1. YScAu4 [C2/m]: RPA@r2SCAN (remark: doubtful: it includes the strain energy of another functional's geometry) formation energy -0.85 eV/atom
2. Cu2GaAlS2Se2 [C2]: DFT (PBEsol) formation energy -0.62 eV/atom
3. BaAs3 [P21/c]: HSE06 hybrid DFT formation energy -0.72 eV/atom
4. FrAgF5 [C2/m]: HSE06 hybrid DFT formation energy -1.41 eV/atom
5. MgCd2AsClI2 [No. 6]: MACE-MPA-0 (machine-learned potential) formation energy -0.81 eV/atom
6. Hf2TiN2 [R3m]: r2SCAN meta-GGA formation energy -1.44 eV/atom
7. V2Ru3 [No. 139]: DFT (PBEsol) formation energy -0.15 eV/atom
8. InGaPBi [P3m1]: SevenNet-l3i5 (machine-learned potential) formation energy -0.09 eV/atom
9. In2B3P4As [No. 160]: DFT (PBEsol) formation energy 0.11 eV/atom
10. Cu2TeF6 [No. 162]: rSCAN (remark: doubtful: it includes the strain energy of another functional's geometry) formation energy -1.64 eV/atom
11. Cu3Ag [No. 139]: MACE-MPA-0 (machine-learned potential) formation energy 0.09 eV/atom
12. RbCsGaF5 [No. 47]: r2SCAN meta-GGA formation energy -3.05 eV/atom
13. Ag2HgSiS2Te2 [No. 42]: SOGGA formation energy -0.15 eV/atom
14. Zr2Ir [I4/mcm]: HSE06 hybrid DFT formation energy -0.78 eV/atom
15. CaScSe2 [No. 123]: SCAN+rVV10 formation energy -1.97 eV/atom
16. HfNbSn [No. 139]: r2SCAN+SOC formation energy -0.36 eV/atom
17. TiTaNbRu3 [No. 99]: PBEsol+SOC (remark: doubtful: it includes the strain energy of another functional's geometry) formation energy -0.40 eV/atom
18. NaTlTe2 [No. 187]: SCAN+rVV10 formation energy -0.48 eV/atom
19. Cs2RuBr2Cl4 [No. 139]: DFT-LDA (remark: doubtful: it includes the strain energy of another functional's geometry) formation energy -1.39 eV/atom
20. RuNiP [P-62m]: r2SCAN meta-GGA formation energy -0.50 eV/atom
21. MgCdAs4 [No. 17], m/n superlattice, m = 2, n = 2: DFT (PBEsol) formation energy -0.17 eV/atom
22. MoPtS2Se2 [No. 187]: rVV10 formation energy -0.23 eV/atom
23. Zr5Nb3 [No. 123]: WC (remark: doubtful: it includes the strain energy of another functional's geometry) formation energy 0.10 eV/atom
24. Na2CaHfTe4 [No. 10]: rev-vdW-DF2 formation energy -1.08 eV/atom